| formula | symmetry | system | theory | result |
|---|---|---|---|---|
| Ru$_{2}$La$_{2}$Na$_{3}$CsO$_{12}$ | P-4m2, no. 115 | - | DFT-r2SCAN | density of states within about 0.4 eV of the Fermi level 0.472 states/eV per atom |
| NiAs-type ScTe | P6$_{3}$/mmc, no. 194 | $\mathrm{Sn_{Sc}}$, sublattice concentration 1/24 | OFR2 | density of states within about 0.4 eV of the Fermi level 0.804 states/eV per atom |
| La3HfBi5 | P63/mcm | Pb substituting for Bi (7-fold site), 10% Pb | DFT-HSE06 | density of states within about 0.4 eV of the Fermi level 0.299 states/eV per atom |
| InCuTe$_{2}$ | R3m, no. 160 | - | DFT-HSE06 | density of states within about 0.4 eV of the Fermi level 0.051 states/eV per atom |
| Ag$_{4}$PdSr | F-43m, no. 216 | $\mathrm{O_{i}}$ (q = 0), supercell of 24 atoms | DFT-HSE06 | density of states within about 0.4 eV of the Fermi level 0.244 states/eV per atom |
| Al$_{8}$CoHf$_{2}$ | Cmmm, no. 65 | $\mathrm{Pb_{Al}}$ (site 1 of 3), sublattice concentration 1/24 | DFT-r2SCAN | density of states within about 0.4 eV of the Fermi level 0.353 states/eV per atom |
| HfTiSi | P31m | - | SCAN+rVV10 | density of states within about 0.4 eV of the Fermi level 0.603 states/eV per atom |
| Ga$_{5}$Cu$_{6}$Hf$_{3}$ | C2/m, no. 12 | $\mathrm{V_{Ga}}$ (q = 0) (8-fold site), supercell of 28 atoms | r2SCAN+SOC | density of states within about 0.4 eV of the Fermi level 0.402 states/eV per atom |
| Zr$_{4}$BN$_{2}$ | Cmcm, no. 63 | $\mathrm{F_{N}}$, sublattice concentration 1/12 | optB88-vdW | density of states within about 0.4 eV of the Fermi level 0.438 states/eV per atom |
| SnZn$_{4}$GeSi$_{2}$As$_{8}$ | P1, no. 1 | - | DFT-PBEsol | density of states within about 0.4 eV of the Fermi level 0.119 states/eV per atom; energy of mixing from Zn2GeSiAs4 and Zn2SnSiAs4 in the P1 structure 10.16 meV/atom |
| Bi$_{2}$AuPt | R-3m, no. 166 | $\mathrm{V_{Au}}$ (q = 0), supercell of 28 atoms | AM05 | density of states within about 0.4 eV of the Fermi level 0.446 states/eV per atom |
| SnHf$_{4}$Ge | P4/mcc, no. 124 | $\mathrm{H_{i}}$ (q = 0), supercell of 24 atoms | DFT-HSE06 | density of states within about 0.4 eV of the Fermi level 0.296 states/eV per atom |